DFT results

Q: What does DFT (PBEsol) give for WRu<sub>3</sub>CoSi<sub>5</sub> in P4mm (+2.4% biaxial strain in the (001) plane, other dimensions held)?
A: The density of electronic states g(E) within roughly 0.2 eV on either side of the Fermi level is 0.492 states/eV per atom, the E(ε) − E(0) is 24.61 meV per atom and the average in-plane stress (σ<sub>xx</sub> + σ<sub>yy</sub>)/2 (tensile > 0) is 12.71 GPa.

Q: What does rMS-RPBEl give for LaZnPb in P6<sub>3</sub>mc?
A: The density of electronic states g(E) within roughly 0.2 eV on either side of the Fermi level is 0.639 states/eV per atom.